Simulation summary

formula & space group & system & observed & method & remark & result \\
\hline
Au$_{12}$Ti$_{28}$Si$_{2}$C$_{21}$ & P-1, #2 & - & - & r2SCAN & - & total magnetic moment per atom 0.00 Bohr magnetons per atom \\
CsBa2La4Al3Ti2Ta2O22 & Cmcm & - & - & r2SCAN & - & calculated band gap 2.30 eV \\
CaSrSiO$_{4}$ & Pnma, #62 & (010) surface & - & r2SCAN & - & ionization potential 3.91 eV \\
V$_{4}$Mn$_{3}$Ni$_{3}$O$_{16}$ & R32, #155 & - & - & r²SCAN+U & - & crystallographic density D$_{x}$ 4.53 g/cc; energy relative to the most stable decomposition products 16 meV atom⁻¹ \\
Sc3Ge6SbTe12 & P-1 & (113) surface & - & r²SCAN+rVV10 & - & surface energy γ 0.42 J/m^2 \\
ordered Sr$_{0.5}$Ca$_{0.5}$NiBN & Pmma, #51 & - & - & r²SCAN+rVV10 & - & calculated band gap 0.00 eV \\
NaLaSiO4 & Pnma & - & - & HSE06 & - & formation energy per atom -3.03 eV atom⁻¹ \\
Ni$_{6}$SiO$_{8}$ & Fm-3m, #225 & - & - & r²SCAN+U & - & total magnetic moment per atom 0.00 Bohr magnetons per atom \\
NH$_{4}$Rb$_{4}$Mn$_{2}$Cl$_{9}$ & I-4m2, #119 & (001) surface, against: CdTe & - & r²SCAN+rVV10 & - & ionisation energy I at the semilocal level 5.08 eV; semilocal EA 1.39 eV \\
Ti$_{3}$Pb$_{2}$O$_{8}$ & R-3m, #166 & - & - & r2SCAN & - & formation energy per atom -2.66 eV atom⁻¹ \\
Ga$_{6}$CoSr & P4/mmm, #123 & (210) surface, NM calculation & - & r2SCAN & - & work function φ 3.72 eV \\
Nb$_{2}$Tl$_{4}$S$_{11}$ & C2, #5 & - & - & r2SCAN & - & bulk modulus 13 GPa \\
Zr$_{3}$N$_{4}$ & Cmcm, #63 & - & - & r2SCAN & - & total magnetic moment per atom 0.00 Bohr magnetons per atom \\
triclinic Dy6PtCl10 & P-1 & - & - & r²SCAN+rVV10 & 4f moments left out & total magnetic moment per atom 0.00 Bohr magnetons per atom \\
K2MgAlGe2 & P-4m2 & - & - & PBEsol & - & crystallographic density D$_{x}$ 2.90 g/cc; energy relative to the most stable decomposition products 23 meV atom⁻¹; D(E$_{F}$) 0.31 per eV per atom \\
Pd$_{5}$Ni$_{6}$Ge$_{6}$ & Amm2, #38 & (110) surface & - & the study of adsorption in HSE06+D4 (starting from r²SCAN's structures) & - & CO adsorption energy (HSE06+D4) -1.77 eV \\
Al4As2S3 & Cmc21 & - & - & r²SCAN+rVV10 & - & crystallographic density D$_{x}$ 2.89 g/cc; energy relative to the most stable decomposition products 32 meV atom⁻¹; cohesive energy 4.31 eV atom⁻¹ \\
HfPbN$_{2}$ & P-3m1, #164 & - & - & vdW-DF3-opt2 & - & calculated band gap 0.31 eV \\
Ag$_{31}$Pb$_{2}$Cu$_{16}$O$_{64}$P$_{15}$ & P1, #1 & - & - & r2SCAN & - & mean atomic volume 13.0 Å^3/atom \\
PtCa$_{3}$O$_{6}$ & R-3, #148 & (10-11) surface & - & r2SCAN & - & surface energy γ 1.14 J/m^2 \\
fluorite-type LaH$_{2}$ & Fm-3m, #225 & NM calculation & LaH2 (Fm-3m): formation enthalpy -190 kJ/mol & r2SCAN & - & formation energy per atom -0.74 eV atom⁻¹ \\
ZrNi$_{2}$Si & P6$_{3}$/mmc, #194 & - & - & r2SCAN & - & average energy of a set of vacancies 1.92 eV \\
Al$_{23}$Ge$_{6}$RuO$_{48}$ & Pm, #6 & - & - & r2SCAN & - & mean atomic volume 10.0 Å^3/atom \\
YSbI$_{6}$ & R3, #146 & - & - & an optimally tuned hybrid with spin-orbit coupling & - & calculated band gap 3.48 eV \\